DFT results

formula; system; method; remark; isotropic ²⁷Al hyperfine coupling a [MHz]; axial ²⁷Al hyperfine coupling b (A∥ = a + 2b) [MHz]
2H-aluminum nitride; Ti–Zr complex (Ti_Al–Zr_Al), charge 0, spin 1, about Cs symmetry, nucleus: Al with 4 N at 1.86 to 1.89 Å, 5.46 Å from the atom with the most spin, mean of 2 alike; DD-PBE0 on HSE06 geometries; "the ground state is unsure; the isotropic part lacks core polarization"; 5.80; 0.47
corundum (alumina); Al-site Hg, charge +1, spin 1, about C3 symmetry, nucleus: Al with 6 O at 1.82 to 1.97 Å, 2.9 Å from the atom with the most spin, mean of 3 alike; hybrid DFT (HSE06); the isotropic part lacks core polarization; -5.40; 0.29